Q: What does PBEsol give for Cd5STeSe3 in Pm?
A: The volume is 28.6 Å³ per atom.

Q: What does HSE06 give for tetragonal Ba2Sr4TiO8 in I4/mmm?
A: The density is 4.938 g/cm³, the mean distance to the nearest neighbour is 2.315 Å, the lattice constant a is 7.223 Å, the lattice constant c is 10.33 Å, the mean distance from Sr to its 6 nearest neighbours is 2.597 Å and the mean distance from Ba to its 6 nearest neighbours is 2.602 Å.

Q: What does PBEsol give for a (010) slab of wolframite-type GaTaO4 (film thickness 5.6 Å) (remark: doubtful: the cells may differ in a second way, such as a distortion that only some of them made, so their differences needn't come from the stated change)?
A: The electron affinity is 3.86 eV.

Task: estimate the r2SCAN result for a Bi substitutional on Y (Bi_Y) (site 2 of 2) in rhombohedral Y2MnSnO6 in R3 (1 out of 8).
Answer: lattice constant a 5.607 Å, lattice constant c 14.47 Å, mean distance from the doped site to its 6 nearest neighbours 2.367 Å and change in volume per atom 0.481 %

Q: What does SG4 give for monoclinic Cu2Ag4Au2Al in Cm (remark: doubtful: it includes the strain energy of another functional's geometry)?
A: The energy of formation is -0.06 eV per atom.

Task: estimate the LDA result for a neutral Ga-site vacancy (V_Ga) (site 2 of 4) in monoclinic ordered Ga0.8Al0.2Sb in Cm (30-atom simulation cell).
Answer: net spin moment of the cell 0.996 μB and largest spin moment on one atom 0.207 μB

Q: What does r2SCAN give for a Cd substitutional on Bi (Cd_Bi) in hexagonal Gd6FeBi2 in P-62m (1 out of 6)?
A: The density of states within about 0.4 eV of the Fermi level is 0.758 states/eV per atom, the spin polarisation near the Fermi level is 7.54 %, the net spin moment of the cell is 145.4 μB and the largest spin moment on one atom is 7.580 μB.

Q: What does r2SCAN give for orthorhombic NbMoSiGe3 in Amm2?
A: The volume is 15.2 Å³ per atom.

Task: estimate the r2SCAN result for the (110) surface of TiNbMnRu in P4mm (6.4 Å film) (remark: doubtful).
Answer: mean distance to the nearest neighbour 2.609 Å, distance between the film's outermost nuclei 4.600 Å and shortest distance between two atoms 2.550 Å

Q: What does PET-OMat-S (machine-learned potential) give for a Ce substitutional on Sr (Ce_Sr) (4-fold site) in orthorhombic SrHfO3 in Cmcm (1 out of 8)?
A: The substitution energy is 0.62 eV.

Q: What does SevenNet-0 (machine-learned potential) give for a neutral Si antisite on the Cu site (Si_Cu) in orthorhombic ScCu2Si in Cmcm (32-site supercell, all Δμ = 0 relative to the elemental phases)?
A: The defect formation energy is -0.26 eV.

Task: estimate the PBEsol result for a (11-20) slab of rhombohedral Au4In2Sb in R-3m (film thickness 7.2 Å).
Answer: density of states within about 0.2 eV of the Fermi level 0.402 states/eV per atom

Q: What does r2SCAN+D3(BJ) give for Hf substituting for Ca in CaWO4 in C2/c (1 in 4)?
A: The net spin moment of the cell is 2 μB and the largest spin moment on one atom is 0.479 μB.

Q: What does HSE06 give for tetragonal Ti3TaRu2 in P4/mmm?
A: The density of states within about 0.4 eV of the Fermi level is 0.502 states/eV per atom.

Q: What does PET-OMat-S (machine-learned potential) give for orthorhombic Ta3VIr2Co4 in Amm2?
A: The transverse speed of sound in a polycrystal is 2.507 km/s and the elastic Debye temperature is 349.6 K.

Q: What does PBEsol give for the (100) surface of Ta4Ru in I4/m (3.6 Å film)?
A: The computed band gap is 0.00 eV.